Calculated properties

| compound | case | functional | remark | result |
|---|---|---|---|---|
| free-standing ZrO2 slab (parent phase: monoclinic P21/c, orientation: (-111), cation layers: 5) | each surface carrying 5 added H2O per 44 Å² | r²SCAN on r²SCAN+rVV10 geometries | not checked against measurements; some molecules are loosely bound and turn easily; sensitive to the arrangement of H | absolute vacuum-level difference between the two surfaces 0.00 eV |
| antipolar Pbca HfO2 (100) slab in vacuum (6 cation layers) | indexed with a = 10.0 Å, b = 5.2 Å, c = 5.0 Å, coverage of 2 HCl per 26 Å² on each surface | PBEsol on r²SCAN+rVV10 geometries | not checked against measurements; sensitive to the arrangement of H | absolute vacuum-level difference between the two surfaces 0.00 eV |
| a free-standing (110) film of 6 cation layers cut from tetragonal (P42/nmc) Hf0.5Zr0.5O2 | indexed on a 3.6 × 3.6 × 5.2 Å cell, Hf and Zr in alternate planes, with 2 H2O taken up on each face per 26 Å² cell | HSE06 on r²SCAN+rVV10 geometries | not checked against measurements; it may have no barrier to the lower form; sensitive to the arrangement of H; only metastable | absolute vacuum-level difference between the two surfaces 0.01 eV; ionization energy shift with respect to the bare film (referenced to the bulk band edge, average of both faces) -2.15 eV |